First-principles data

monoclinic HfO2, (001) plane strained biaxially by -2.4%
functional: PBEsol
mean in-plane normal stress in the tension-positive convention: -11.00 GPa

Ge2SiN4 (space group Pm), +3% biaxial strain parallel to (001), zero out-of-plane strain
functional: PBEsol
mean in-plane normal stress in the tension-positive convention: 12.90 GPa

Hf2K2O5 (space group Pnna), (001) plane strained biaxially by -2.25%
functional: PBEsol
mean in-plane normal stress in the tension-positive convention: -5.156 GPa

ScZn2CuSe4 (space group I-42m), (001) plane strained biaxially by -3%
functional: PBE
remark: doubtful
mean in-plane normal stress in the tension-positive convention: -1.718 GPa

SnSi2Ge3 (space group C222), +2% biaxial strain in the (001) plane, other dimensions held
functional: PBEsol
mean in-plane normal stress in the tension-positive convention: 2.969 GPa

PtPd2Cd (space group C2/m), +1.5% biaxial strain in the (100) plane
functional: PET-MAD-S 1.6 (machine-learned potential)
mean in-plane normal stress in the tension-positive convention: 2.947 GPa

CoAuAs2 (space group P-3m1), (10-10) plane strained biaxially by -1.5%
functional: PET-MAD-S 1.6 (machine-learned potential)
mean in-plane normal stress in the tension-positive convention: -1.333 GPa

AlCu2Ni (space group P2/m), (001) plane strained biaxially by -1%
functional: PBE
remark: doubtful
mean in-plane normal stress in the tension-positive convention: -3.146 GPa

Ag6Cu6Sn3Sb (space group Pmm2), -1.5% biaxial strain in the (001) plane
functional: PBEsol
mean in-plane normal stress in the tension-positive convention: -1.120 GPa

Ga3In2Sb5 (space group I-4m2), (001) plane strained biaxially by +0.8%
functional: PBEsol
mean in-plane normal stress in the tension-positive convention: 0.529 GPa

AlIn3O6 (space group R3), (10-10) plane strained biaxially by -2%
functional: LDA
mean in-plane normal stress in the tension-positive convention: -6.077 GPa

GaIn4Sb5 (space group Cm), (001) plane strained biaxially by -2.4%
functional: PBE
mean in-plane normal stress in the tension-positive convention: -1.706 GPa

Zn3PSb (space group Pmm2), -2.4% biaxial strain in the (001) plane
functional: PBEsol
mean in-plane normal stress in the tension-positive convention: -2.508 GPa

Sn2InAu (space group P4mm), (001) plane strained biaxially by +1.5%
functional: PBEsol
mean in-plane normal stress in the tension-positive convention: 0.146 GPa

PtSn4 (space group Ccce), +1.5% biaxial strain in the (001) plane
functional: PBEsol
mean in-plane normal stress in the tension-positive convention: 1.843 GPa

HfSiC2 (space group P3m1), (0001) plane strained biaxially by -3%
functional: PBE
mean in-plane normal stress in the tension-positive convention: -11.49 GPa

orthorhombic CuBa2Tl2O6 (space group Cmce), (001) plane strained biaxially by -2.4%
functional: PBE
remark: doubtful
mean in-plane normal stress in the tension-positive convention: -3.479 GPa

R-Nb2O5, (001) plane strained biaxially by -2%
functional: PBE
mean in-plane normal stress in the tension-positive convention: -6.999 GPa

Sn2GeSi3N8 (space group Pm), (010) plane strained biaxially by -3%
functional: PBE
mean in-plane normal stress in the tension-positive convention: -10.03 GPa

GeFe2O4 (space group Fd-3m), -0.75% biaxial strain in the (111) plane
functional: PBEsol
remark: doubtful
mean in-plane normal stress in the tension-positive convention: -1.603 GPa

Ge3Si (space group P3m1), (0001) plane strained biaxially by +2.4%
functional: rev-vdW-DF2
mean in-plane normal stress in the tension-positive convention: 3.336 GPa

KSbO3 (space group Pnma), +2.4% biaxial strain parallel to (100), zero out-of-plane strain
functional: PBEsol
mean in-plane normal stress in the tension-positive convention: 7.537 GPa

SiO2 (space group P6222), +2.4% biaxial strain in the (0001) plane, other dimensions held
functional: PBEsol
mean in-plane normal stress in the tension-positive convention: 6.447 GPa

AuLaCaSi3 (space group Amm2), (001) plane strained biaxially by -0.75%
functional: LDA
mean in-plane normal stress in the tension-positive convention: -1.082 GPa